Q: What does HSE06 give for trigonal Sc3TiSn2N2 (P3m1, No. 156)?
A: The lowest q = 0 optical phonon frequency ν_opt (minus sign if imaginary) is 66.50 1/cm.

Q: What does HSE06 give for rhombohedral Ti2BiAs (R-3m, No. 166)?
A: The lowest q = 0 optical phonon frequency ν_opt (minus sign if imaginary) is 112.8 1/cm.

Q: What does PBEsol give for monoclinic ScTa5 (C2/m, No. 12)?
A: The lowest q = 0 optical phonon frequency ν_opt (minus sign if imaginary) is 61.10 1/cm.

Q: What does PBEsol give for orthorhombic Sr4Al5Cd (Amm2, No. 38)?
A: The lowest q = 0 optical phonon frequency ν_opt (minus sign if imaginary) is 51.70 1/cm.

Q: What does MACE-MPA-0 (machine-learned potential) give for rhombohedral Al7P5As2 (R3m, No. 160)?
A: The lowest q = 0 optical phonon frequency ν_opt (minus sign if imaginary) is 49.22 1/cm.

Task: estimate the r2SCAN result for trigonal Cd3Hg3Se5Te (P3m1, No. 156).
Answer: lowest q = 0 optical phonon frequency ν_opt (minus sign if imaginary) 15.13 1/cm

Task: estimate the PET-OMat-S (machine-learned potential) result for LiLuNiPb (F-43m).
Answer: lowest q = 0 optical phonon frequency ν_opt (minus sign if imaginary) 116.3 1/cm

Task: estimate the PBEsol result for tetragonal Ni5PbGe (P4/mmm, No. 123).
Answer: lowest q = 0 optical phonon frequency ν_opt (minus sign if imaginary) 92.00 1/cm

Q: What does PBEsol give for tetragonal CaBaTi2O6 (P4mm, No. 99)?
A: The lowest q = 0 optical phonon frequency ν_opt (minus sign if imaginary) is -89.26 1/cm, the one-third of the trace of the high-frequency dielectric tensor is 6.138, the n_avg (long-wavelength limit, mean over directions) is 2.477 and the Δn (ne − no) is -0.093.

Task: estimate the PBEsol result for Cr3W6Ta2 (C2/m).
Answer: lowest q = 0 optical phonon frequency ν_opt (minus sign if imaginary) 57.55 1/cm

Task: estimate the HSE06 result for monoclinic Ba3Ag2Bi4 (C2/m, No. 12).
Answer: lowest q = 0 optical phonon frequency ν_opt (minus sign if imaginary) 27.63 1/cm

Q: What does PET-OMat-S (machine-learned potential) give for rhombohedral Pt3CuSn6 (R-3m, No. 166)?
A: The lowest q = 0 optical phonon frequency ν_opt (minus sign if imaginary) is 34.89 1/cm.

Q: What does PET-OMat-S (machine-learned potential) give for monoclinic Y2Sn3Si2 (C2/m, No. 12)?
A: The lowest q = 0 optical phonon frequency ν_opt (minus sign if imaginary) is 64.66 1/cm.

Task: estimate the PET-OMat-S (machine-learned potential) result for tetragonal Zr4TaC5 (I4/m, No. 87).
Answer: lowest q = 0 optical phonon frequency ν_opt (minus sign if imaginary) 138.0 1/cm

Task: estimate the MACE-MPA-0 (machine-learned potential) result for rhombohedral V4W3 (R-3m, No. 166).
Answer: lowest q = 0 optical phonon frequency ν_opt (minus sign if imaginary) 122.5 1/cm

Q: What does PET-OMat-S (machine-learned potential) give for monoclinic Pt3AgRu4 (P2/m, No. 10)?
A: The lowest q = 0 optical phonon frequency ν_opt (minus sign if imaginary) is 67.15 1/cm.